Computed values

isolated Co adatom on Ta(110) with 0.25 ML of Co substituted into the surface layer
functional: transition-state theory on RPBE with PBEsol's prefactor
remark: not checked against measurements; it's partly embedded in the top layer; functionals disagree on its spin; the slab's magnetism may be an artefact; the added element's arrangement is assumed; the prefactor is assumed, and may be tenfold off; only a scale, as the barrier is under 3 kT
k_ex per path, adatom ↔ surface atom (T = 25 °C): 2.3e+12 s⁻¹
k_ex per path, adatom ↔ surface atom (T = 100 °C): 2.7e+12 s⁻¹
k_ex per path, adatom ↔ surface atom (T = 250 °C): 3.3e+12 s⁻¹
k_ex per path, adatom ↔ surface atom (T = 400 °C): 3.7e+12 s⁻¹

one adsorbed Sb atom on an Mo(100) substrate
functional: transition-state theory on r²SCAN+rVV10 with PBEsol's prefactor
remark: this method missed its lab check on barriers; probably depends on the cell's size; the slab's magnetism may be an artefact; the prefactor is assumed, and may be tenfold off
k_ex per path, adatom ↔ surface atom (T = 25 °C): 3.7e-18 s⁻¹
k_ex per path, adatom ↔ surface atom (T = 100 °C): 3.9e-12 s⁻¹
k_ex per path, adatom ↔ surface atom (T = 250 °C): 3e-05 s⁻¹
k_ex per path, adatom ↔ surface atom (T = 400 °C): 0.19 s⁻¹

one adsorbed Os atom on an Au(111) substrate
functional: transition-state theory on r²SCAN+rVV10
remark: this method missed its lab check on barriers; the prefactor is assumed, and may be tenfold off
k_ex per path, adatom ↔ surface atom (T = 25 °C): 15 s⁻¹
k_ex per path, adatom ↔ surface atom (T = 100 °C): 2700 s⁻¹
k_ex per path, adatom ↔ surface atom (T = 250 °C): 950000 s⁻¹
k_ex per path, adatom ↔ surface atom (T = 400 °C): 2.5e+07 s⁻¹